First-principles data

GGA-PBEsol run on V₅MoMn₄(110) slab [No. 123], 8.1 Å film finished: work function = 4.8 eV
HSE06+D3(BJ) run on RaGa₂Br₆ [No. 146], isolated sheet, 1 layer finished: computed band gap = 4.5 eV
r²SCAN run on InAl₅Sb₆ [No. 6], neutral Sb on the Al site (SbAl) (site 5 of 5), 24-atom cell finished: computed gap between filled and empty levels = 0.000 eV
r2SCAN+SOC run on TiPtCuAl [F-43m], (110) surface, 6.5 Å film finished: density of states within about 0.2 eV of the Fermi level = 0.657 states/eV per atom
HSE06 run on NbNi₄(001) slab [No. 74], 6.1 Å film (remark: doubtful: it includes the strain energy of another functional's geometry) finished: surface energy = 2.3 J/m2
GGA-PBEsol run on MgYSc [P4/nmm], (001) surface, 13.8 Å film finished: surface energy = 1.3 J/m2
GGA-PBEsol run on In₂GaAsSb₂ [No. 119], Zn substituting for In (ZnIn), 1 in 10 finished: computed gap between filled and empty levels = 0.000 eV
HISS run on Co₂₁Ga₂B₆ [No. 225], Ir substituting for Co (IrCo) (next to 2 B), 1 in 21 (remark: doubtful: the cells may be in different spin or electronic states, so their differences needn't come from the stated change) finished: density of states within about 0.4 eV of the Fermi level = 0.186 states/eV per atom, spin polarisation near the Fermi level = 16.00 %, net spin moment of the cell = 33.63 μB, largest spin moment on one atom = 2.032 μB
r²SCAN run on awaruite (Ni₃Fe), Zn substituting for Fe (ZnFe), 1 in 8 finished: substitution energy = -0.1 eV
GGA-PBEsol run on Cd₅S₂Se₂Te [No. 1], neutral Te on the Se site (TeSe) (site 2 of 2), 30-atom cell, from the pure elements finished: formation energy = 0.5 eV
r²SCAN run on Zr₅Ge₃O [No. 193], neutral vacancy on the O sublattice (VO), 36-atom cell finished: mean outward shift of the defect site's first shell of neighbours = 0.032 Å, largest shift of a host atom = 0.050 Å
r²SCAN run on YTiNbIr2 [I-4m2], (100) surface, 8.6 Å film finished: mean distance to the nearest neighbour = 2.580 Å, distance between the film's outermost nuclei = 6.549 Å, shortest distance between two atoms = 2.370 Å
HSE06 run on AuSnSb₂ [No. 122], neutral Au on the Sb site (AuSb), 32-atom cell finished: density of states within about 0.4 eV of the Fermi level = 0.389 states/eV per atom
GGA-PBEsol run on BaMoF₆(112̄0) slab [No. 166], 7.5 Å film finished: surface energy = 0.1 J/m2
HSE06 run on RuCo2PtAl4, (11-20) film, about 8 Å thick ({110} on the underlying cubic axes), with Ge for the outermost Al finished: work function = 4.9 eV
HSE06 run on Hf2IrCo2 [P4/mbm], (101) surface, 9.1 Å film (remark: doubtful: it includes the strain energy of another functional's geometry) finished: surface energy = 2.3 J/m2